Computed values

[r²SCAN + spin-orbit coupling] AgGeTaO5 [C2/c]: valence spin splitting = 0.00 meV, valence spin splitting coefficient α = 0.00 eV Å, conduction spin splitting = 0.00 meV, conduction spin splitting coefficient α = 0.00 eV Å
[r²SCAN + spin-orbit coupling] C20H13ClO2S [P-1]: valence spin splitting = 0.00 meV, valence spin splitting coefficient α = 0.00 eV Å, conduction spin splitting = 0.00 meV, conduction spin splitting coefficient α = 0.00 eV Å
[r²SCAN + spin-orbit coupling] GaKH2 [Cmcm]: valence spin splitting = 0.00 meV, valence spin splitting coefficient α = 0.00 eV Å, conduction spin splitting = 0.00 meV, conduction spin splitting coefficient α = 0.00 eV Å
[r²SCAN + spin-orbit coupling] ordered Mg0.5Hg0.5Br [R-3m]: valence spin splitting = 0.00 meV, valence spin splitting coefficient α = 0.00 eV Å, conduction spin splitting = 0.00 meV, conduction spin splitting coefficient α = 0.00 eV Å
[r²SCAN + spin-orbit coupling] In3PbNa3O8 [R-3m]: valence spin splitting = 0.00 meV, valence spin splitting coefficient α = 0.00 eV Å, conduction spin splitting = 0.00 meV, conduction spin splitting coefficient α = 0.00 eV Å
[r²SCAN + spin-orbit coupling] Ga2Se2S [Cc]: valence spin splitting = 11 meV, conduction spin splitting = 0.00 meV, conduction spin splitting coefficient α = 0.10 eV Å
[r²SCAN + spin-orbit coupling] Be17Ca12O29 [F-43m]: valence spin splitting = 0.00 meV, conduction spin splitting = 0.00 meV
[r²SCAN + spin-orbit coupling] KSbF4 [Pmmn]: valence spin splitting = 0.00 meV, valence spin splitting coefficient α = 0.00 eV Å, conduction spin splitting = 0.00 meV, conduction spin splitting coefficient α = 0.00 eV Å
[r²SCAN + spin-orbit coupling] C8H14O6 [P2_1]: valence spin splitting = 0.00 meV, conduction spin splitting = 0.00 meV
[r²SCAN + spin-orbit coupling] Ag2Sc2ZrS6 [P-31m]: valence spin splitting = 0.00 meV, valence spin splitting coefficient α = 0.00 eV Å, conduction spin splitting = 0.00 meV, conduction spin splitting coefficient α = 0.00 eV Å
[r²SCAN + spin-orbit coupling] Ca2Rb3H7 [I4/mmm]: valence spin splitting = 0.00 meV, valence spin splitting coefficient α = 0.00 eV Å, conduction spin splitting = 0.00 meV, conduction spin splitting coefficient α = 0.00 eV Å
[r²SCAN + spin-orbit coupling] ZrNa2Br6 [P-31m]: valence spin splitting = 0.00 meV, valence spin splitting coefficient α = 0.00 eV Å, conduction spin splitting = 0.00 meV, conduction spin splitting coefficient α = 0.00 eV Å
[r²SCAN + spin-orbit coupling] C14H16N4O3 [P-1]: valence spin splitting = 0.00 meV, valence spin splitting coefficient α = 0.00 eV Å, conduction spin splitting = 0.00 meV, conduction spin splitting coefficient α = 0.00 eV Å
[r²SCAN + spin-orbit coupling] BiCa4AsI2 [P2/m]: valence spin splitting = 0.00 meV, valence spin splitting coefficient α = 0.00 eV Å, conduction spin splitting = 0.00 meV, conduction spin splitting coefficient α = 0.00 eV Å
[r²SCAN + spin-orbit coupling] Ra2PbCeO6 [R-3]: valence spin splitting = 0.00 meV, valence spin splitting coefficient α = 0.00 eV Å, conduction spin splitting = 0.00 meV, conduction spin splitting coefficient α = 0.00 eV Å
[r²SCAN + spin-orbit coupling] Ag2GeS3 [Cmc2_1]: valence spin splitting = 12 meV, conduction spin splitting = 0.00 meV